Simulation summary

Mn1 O6 Pd1 Pt1 [P-31c, trigonal], antiferromagnetic order between adjacent (0001) planes by rev-vdW-DF2 → volume per atom 11.3 Å^3/atom